## RhCuAl₂ (P4/mmm)
PBE results
direction-averaged resistivity scaling figure of merit (ρ_0λ): 11.46 10⁻¹⁶ Ω m²
in-plane ρλ product: 15.09 10⁻¹⁶ Ω m²
ρλ along the c-axis: 7.741 10⁻¹⁶ Ω m²
Poisson's ratio (Voigt–Reuss–Hill average): 0.312
polycrystalline longitudinal elastic wave velocity v_l: 5.926 km s⁻¹
transverse wave speed c_T in a polycrystalline solid: 3.099 km s⁻¹

## NiMn (Amm2), at 10 GPa
PBEsol results
first-shell Mn bond distance (max.): 2.457 angstrom
volumetric strain: -4.790 %

## ReSSe (P6̄m2)
PBE+D3(BJ) results
formation energy per atom: -0.23 eV atom⁻¹

## InGaSc₂N₄ (Pm)
r²SCAN results
effective mass of electrons: 0.21 m0

## TaS₂, ultrathin sheet, strained +1% along both in-plane axes
PBE results
near-Fermi-level density of states (DOS, window half-width ≈ 0.2 eV): 0.540 states/eV per atom
E_strain: 2.004 meV/atom
average in-plane stress σ_2D (+ tensile, − compressive): 1.105 N/m

## Ca4ZnO5 (I4/mmm), -0.8% uniaxial strain along [001]
rigid-ion Morse (force field) results
E_strain: 0.695 meV/atom
uniaxial tensile stress (negative in compression): -2.172 GPa

## Nb2O5 (P21/m)
PBE results
remark: doubtful: it includes the strain energy of another functional's geometry
total energy with respect to the C2/c structure: 47.76 meV/atom

## BiSbO₄ (P2₁/c), under biaxial strain of -4.5% in the (001) plane
HSE06@PBE results
theoretical min. direct gap: 2.877 eV